DFT results

| crystal | symmetry | case | theory | result |
|---|---|---|---|---|
| TaFr2OCl5(100) | No. 107 | d_slab = 7.1 Å | r2SCAN+D3(BJ)-ATM | electron affinity χ 3.62 eV |
| BiCa4Te2I(100) | No. 139 | d_slab = 15.8 Å | r²SCAN | theoretical direct band gap 1.458 eV |
| monoclinic indium vanadate | No. 12 | silver incorporated on the indium sublattice (Ag_In) (site 2 of 2), 1 out of 4 | r²SCAN | a 10.31 Å; b 9.388 Å; c-axis lattice parameter 7.068 Å; average distance from the dopant site to its 6 nearest neighbors 2.168 Å; relative change in volume per atom -0.265 % |
| Pd2HfSi2 | No. 139 | - | PBEsol | electronic DOS in a window of about ±0.2 eV centered on the Fermi energy 0.496 states/eV per atom |
| Sr2Ca | I4/mmm | (110) surface, 5.8 Å film | AM05 | E_vac − EF 0.95 eV |
| ZnCdMgSe3(11-20) | No. 156 | d_slab = 8.3 Å | TASK | E_vac − E_VBM 6.19 eV |
| RbMgAgTe2 | I-4m2 | (100) surface, 13.4 Å film | PBEsol | electron affinity χ 2.90 eV |
| VTa2HfC3 | No. 160 | neutral missing tantalum atom (Va_Ta) (site 1 of 2), 28 atoms per supercell | r²SCAN | average displacement of first-nearest-neighbor atoms away from the defect site 0.049 Å; largest displacement magnitude among host-lattice atoms 0.095 Å |